{"compound": "CsGaH4", "space_group": "P213", "method": "r2SCAN meta-GGA", "D_calc [g/cc]": 2.91, "cohesive energy per atom [eV atom⁻¹]": 2.40}
{"compound": "MgBCH", "space_group": "P2/m", "method": "r2SCAN meta-GGA", "D_calc [g/cc]": 2.12, "energy above the convex hull of competing phases [meV atom⁻¹]": 14, "cohesive energy per atom [eV atom⁻¹]": 4.69}
{"compound": "SrNiF6", "space_group": "R-3m", "method": "r2SCAN+U", "D_calc [g/cc]": 4.48, "energy above the convex hull of competing phases [meV atom⁻¹]": -94}
{"compound": "BaPdGe3", "space_group": "I4mm", "method": "r2SCAN meta-GGA", "D_calc [g/cc]": 7.03, "energy above the convex hull of competing phases [meV atom⁻¹]": -39, "cohesive energy per atom [eV atom⁻¹]": 4.14, "total density of states (TDOS) at EF [per eV per atom]": 0.35}
{"compound": "SrHg3", "space_group": "P63/mmc", "method": "r2SCAN meta-GGA", "D_calc [g/cc]": 10.51, "cohesive energy per atom [eV atom⁻¹]": 1.26, "total density of states (TDOS) at EF [per eV per atom]": 0.52}
{"compound": "Nb2PTe2", "space_group": "R-3m", "method": "r2SCAN+rVV10", "D_calc [g/cc]": 6.85, "energy above the convex hull of competing phases [meV atom⁻¹]": 37, "cohesive energy per atom [eV atom⁻¹]": 5.16, "total density of states (TDOS) at EF [per eV per atom]": 0.40}
{"compound": "tetragonal dizinc titanate", "experiment": "Zn2TiO4 (spinel, Fd-3m): density 5.295 g/cm³ (X-ray density)", "method": "r2SCAN meta-GGA", "D_calc [g/cc]": 5.34, "energy above the convex hull of competing phases [meV atom⁻¹]": 12, "cohesive energy per atom [eV atom⁻¹]": 5.07}
{"compound": "NaTi2O2N", "space_group": "P-3m1", "method": "r2SCAN meta-GGA", "D_calc [g/cc]": 4.50, "energy above the convex hull of competing phases [meV atom⁻¹]": -39, "cohesive energy per atom [eV atom⁻¹]": 5.98, "total density of states (TDOS) at EF [per eV per atom]": 0.28}
{"compound": "Nb3Bi", "space_group": "Pm-3n", "method": "r2SCAN meta-GGA", "D_calc [g/cc]": 10.56, "energy above the convex hull of competing phases [meV atom⁻¹]": -23, "cohesive energy per atom [eV atom⁻¹]": 5.44, "total density of states (TDOS) at EF [per eV per atom]": 0.31}
{"compound": "SrCaTi2O6", "space_group": "Cmcm", "method": "r2SCAN meta-GGA", "D_calc [g/cc]": 4.59, "energy above the convex hull of competing phases [meV atom⁻¹]": 15, "cohesive energy per atom [eV atom⁻¹]": 6.46}
{"compound": "Cs2NaBAs2", "space_group": "C2/m", "method": "r2SCAN+rVV10", "D_calc [g/cc]": 3.73, "cohesive energy per atom [eV atom⁻¹]": 2.98}
{"compound": "Ni3CdH", "space_group": "Pm-3m", "method": "r2SCAN meta-GGA", "D_calc [g/cc]": 9.32, "energy above the convex hull of competing phases [meV atom⁻¹]": 50, "cohesive energy per atom [eV atom⁻¹]": 3.44, "total density of states (TDOS) at EF [per eV per atom]": 0.89}
{"compound": "LiMg2In2", "space_group": "R-3m", "system": "spin-paired calculation", "method": "r2SCAN meta-GGA", "D_calc [g/cc]": 4.27, "cohesive energy per atom [eV atom⁻¹]": 2.07, "total density of states (TDOS) at EF [per eV per atom]": 0.40}
{"compound": "NbMo5", "space_group": "Cmmm", "method": "r2SCAN meta-GGA", "D_calc [g/cc]": 9.91, "energy above the convex hull of competing phases [meV atom⁻¹]": 27, "cohesive energy per atom [eV atom⁻¹]": 5.80, "total density of states (TDOS) at EF [per eV per atom]": 0.50}
{"compound": "PbGeBr2Cl2", "space_group": "P1", "method": "rev-vdW-DF2", "D_calc [g/cc]": 4.75}
{"compound": "beta-palladium monohydride", "experiment": "cohesive energy 3.29 eV per atom", "method": "DFT (PBE)", "D_calc [g/cc]": 10.11, "energy above the convex hull of competing phases [meV atom⁻¹]": 24, "cohesive energy per atom [eV atom⁻¹]": 3.05, "total density of states (TDOS) at EF [per eV per atom]": 0.25}